Computed values

RuTaO4 (I4_1md, No. 109) by hybrid DFT (HSE06) → bulk elastic modulus 258 GPa
KLiGeCl6 (F-43m, No. 216) by LDA+SOC → min. optical phonon freq. at Γ (imag. as negative) -185.9 cm-1
Al3InP2AsSb (P1, No. 1) by DFT (r2SCAN) → formation enthalpy -0.50 eV/atom
K3LaTb2S6 (C2/m, No. 12) by MACE-MPA-0 (machine-learned potential) → average volume per atom 27.5 Å³ per atom
Cu3As (Pm-3m) by DFT (LDA) → theoretical electronic band gap 0.90 eV
LaNbSe4 (C2/c, No. 15) by DFT-PBEsol → formation enthalpy -1.16 eV/atom
rock salt baria by TASK → theoretical minimum vertical band gap 3.219 eV; vs measured: smallest direct gap 3.98 eV (NaCl type, single crystal, 2 K, direct gap at X point)
Hf3NbC2N2 (Pmm2) by MACE-MPA-0 (machine-learned potential) → Hill-averaged shear modulus GH 174.6 GPa, Hill-averaged Young's modulus 434.1 GPa, Poisson's ratio from the Hill-averaged bulk and shear moduli 0.243, polycrystalline P-wave velocity 6.567 km/s, transverse acoustic velocity vT in polycrystalline form 3.825 km/s, ΘD (elastic) 554.3 K
Zr2P2O (C2/m), -3% biaxial strain in the (100) plane, other dimensions held by DFT (r2SCAN) (remark: without LO-TO splitting) → ω_max(Γ) 623 cm-1
SrSF (C2/m, No. 12) by hybrid DFT (HSE06) → average volume per atom 19.9 Å³ per atom
NbWRhAl (P4mm, No. 99) by DFT-PBEsol → formation enthalpy -0.26 eV/atom
zinc monoselenide (ZnSe), +1.5% uniaxial strain along [110] by LDA+U → theoretical electronic band gap 1.58 eV; vs measured: unstrained ZnSe (F-43m): band gap 2.8 eV (0 K)
Sc3InO (Pm-3m, No. 221) by MACE-MPA-0 (machine-learned potential) → polycrystalline P-wave velocity 5.947 km/s, transverse acoustic velocity vT in polycrystalline form 3.513 km/s, ΘD (elastic) 442.5 K
Cd4Hg3S6Se (R3m, No. 160) by DFT (LDA) (remark: doubtful: it includes the strain energy of another functional's geometry) → formation enthalpy -0.46 eV/atom
CaPbSSe (R3m, No. 160) by WC → effective mass of electrons 0.22 m₀
ZrRhAl2 (P4/mmm, No. 123) by DFT-PBEsol → average volume per atom 16.1 Å³ per atom